Computed values

compound, symmetry, case, theory, remark, result, measured
cubic Cs2KIrO6 (cesium potassium iridium oxide), Fm-3m, -, r²SCAN, doubtful, orientationally averaged effective hole mass (harmonic average) 5.375 mₑ, -
cubic Ba6SnS8 (barium tin sulfide), Fm-3m, -, PET-MAD-S 1.6 (machine-learned potential), -, modulus of rigidity (Hill average) 23.95 GPa; VRH Young's modulus 60.42 GPa; elastic stiffness coefficient c11 87.79 GPa; elastic stiffness coefficient c12 19.38 GPa; elastic stiffness coefficient c44 18.80 GPa; Poisson's ratio from the Hill-averaged bulk and shear moduli 0.261, -
CdZn3Se2Te2, P3m1, -, PBEsol+D3, doubtful: it includes the strain energy of another functional's geometry, formation energy per atom -0.42 eV per atom, -
hexagonal V5WN6 (vanadium tungsten nitride), P-62m, -, DFT-LDA, -, theoretical energy gap 0.00 eV, -
orthorhombic LuNbO4 (lutetium niobate), Cmc21, -, r²SCAN, without LO-TO splitting, highest phonon wavenumber at q = 0 (without LO–TO splitting) 894 cm⁻¹, -
orthorhombic Ca3SeSiC2, Cmmm, -, optB86b-vdW, -, formation energy per atom -0.26 eV per atom, -
tetragonal NaH4WNS4, I-4, -, rVV10, -, electron band mass 0.85 mₑ, -
orthorhombic Li4Cs2Br3Cl3, I222, -, HISS+SOC, -, electron band mass 0.39 mₑ, -
orthorhombic Al4PAsSb2, Pmm2, -, HSE, without LO-TO splitting, highest phonon wavenumber at q = 0 (without LO–TO splitting) 405 cm⁻¹, -
rhombohedral Sr-Mg-Zn compound Sr2MgZn, R3m, -, GGA-PBEsol, -, formation energy per atom -0.03 eV per atom, -
tetragonal Ba-Sr-In compound BaSr2In, I4/mmm, -, PET-OMat-S (machine-learned potential), -, elastic stiffness coefficient c44 10.39 GPa; Poisson's ratio from the Hill-averaged bulk and shear moduli 0.253; longitudinal sound velocity vl (polycrystalline) 2.481 km/s; aggregate shear-wave velocity VS 1.426 km/s; Debye temperature (elastic) 130.5 K, -
rhombohedral Ba-Ir-Cu compound Ba2IrCu, R3m, at p = 1 GPa, r²SCAN, -, mean atomic volume 33.8 Å³/atom, -
2H β-gallium selenide, -, (10-10)-plane biaxial strain: +1%, HSE06+D3, -, unit cell dimension c 16.57 Å; mass density 4.836 g/cc; mean nearest-neighbor separation 2.455 Å; shortest bond length from Ga to its first coordination sphere 2.452 Å; maximum first-shell bond length around gallium 2.465 Å, "unstrained GaSe (hexagonal layer structure, P63/mmc): c = 15.95 Å; unstrained GaSe (hexagonal, P63/mmc): density = 5.03 g/cm³"
Ir4Ga3Zn, P4/mmm, -, r²SCAN, -, 300 K lattice-scattering resistivity in the basal plane 4.777 μΩ cm; phonon-induced electrical resistivity in the c direction at 300 K 5.648 μΩ cm; electron-phonon mass enhancement parameter λ 0.145; electron MFP at 300 K 36.86 nm, -
rhombohedral NaYBi2O6 (sodium yttrium bismuth oxide), R3, -, DD-RSH-CAM, -, theoretical energy gap 2.19 eV, -
cubic Sc-Ag-Cu-In compound ScAgCuIn, F-43m, -, GGA-PBEsol, -, incompressibility 105 GPa, -
orthorhombic InGa3P2Bi2, Amm2, -, r²SCAN, -, electronic density of states near the Fermi level (within about 0.4 eV) 0.080 states/eV per atom, -
cubic NbK2SbO6, Fm-3m, -, r²SCAN, -, formation energy per atom -2.32 eV per atom, -
HfZrPtSe3STe2, Cm, -, PET-OMat-S+D3(BJ) (machine-learned potential), -, mean atomic volume 23.9 Å³/atom, -
tetragonal K2SbO3F, I4mm, -, HSE, doubtful, theoretical energy gap 2.85 eV, -
trigonal SnMo3S7Te, P3m1, -, HSE06+D3(BJ), -, electronic density of states near the Fermi level (within about 0.4 eV) 0.055 states/eV per atom, -
monoclinic Pb2Zn4Se4TeS, Cm, -, GGA-PBEsol, -, incompressibility 28 GPa, -
LuScSi2O7, C2, -, r²SCAN, -, electron band mass 2.17 mₑ, -
AlB2-type magnesium diboride, -, [1-100]–[11-20] shear strain: +1.5%, r²SCAN, without LO-TO splitting, highest phonon wavenumber at q = 0 (without LO–TO splitting) 709 cm⁻¹, -
greenockite (cadmium sulfide), -, -, GGA-PBEsol, -, "orientation-averaged phonon thermal conductivity at 300 K 14.39 W/(m·K); κL perpendicular to c at 300 K 14.20 W/(m·K); κL,c(300 K) 14.78 W/(m·K); lattice thermal conductivity (κxx + κyy + κzz)/3 at 300 K with one isotope per element 15.16 W/(m·K)", "thermal conductivity = 20 W/(m K) (300 K, approximate), thermal conductivity = 14 W/(m K) (greenockite, in the basal plane), thermal conductivity = 20 W/(m K) (along c, 300 K)"
tetragonal La-Pt-Cu compound LaPt2Cu2, P4/mmm, -, MS2, -, electronic density of states near the Fermi level (within about 0.2 eV) 0.417 states/eV per atom, -
tetragonal Ir-Cu compound IrCu, P4mm, -, PET-OMat-S (machine-learned potential), -, incompressibility 213 GPa, -
rhombohedral GaAlO3 (gallium aluminum oxide), R-3, -, r²SCAN, -, "lowest ω_opt(Γ) (< 0 if imaginary) 183.4 cm⁻¹; orientation-averaged phonon thermal conductivity at 300 K 16.06 W/(m·K); κL perpendicular to c at 300 K 15.28 W/(m·K); κL,c(300 K) 17.60 W/(m·K); lattice thermal conductivity (κxx + κyy + κzz)/3 at 300 K with one isotope per element 16.18 W/(m·K)", -
hexagonal Au-Cu-In compound Au2Cu3In, P-6m2, -, SOGGA, -, formation energy per atom 0.12 eV per atom, -
trigonal Fe-Co-Pd compound FeCo4Pd, P3m1, lattice parameters set to FeCo4Ni values, SevenNet-l3i5 (machine-learned potential), -, lowest ω_opt(Γ) (< 0 if imaginary) 71.44 cm⁻¹, -
monoclinic TaTiGe2 (tantalum titanium germanide), P2/m, -, r²SCAN, -, formation energy per atom -0.29 eV per atom, -
trigonal Co2Si3 (cobalt silicide), P-3m1, -, DFT-LDA, -, mean atomic volume 11.4 Å³/atom, -